DFT results

According to PET-OMat-S+D3(BJ) (machine-learned potential), GaIn<sub>3</sub>Se<sub>3</sub>S in R3m, No. 160 (at 3 GPa) has a cell volume per atom of 25 Å3/atom.
According to r²SCAN, CaBa<sub>4</sub>Se<sub>5</sub> in I4/mmm, No. 139 has a lowest zone-center optical phonon frequency (negative if imaginary) of 33.63 1/cm, a ⟨ε<sub>∞</sub>⟩ of 4.829, a long-wavelength refractive index n<sub>∞</sub> averaged over polarisation directions of 2.197 and an optical anisotropy Δn (n<sub>e</sub> − n<sub>o</sub>) of 0.002.
At the r²SCAN level, Ga<sub>3</sub>Zn<sub>2</sub>Mg in Cmmm, No. 65 shows a bulk modulus B of 66 GPa.
At the GGA-PBEsol level, Ga<sub>2</sub>Mn<sub>4</sub>VTa in I4/mmm, No. 139 (remark: doubtful) shows a bulk modulus B of 204 GPa.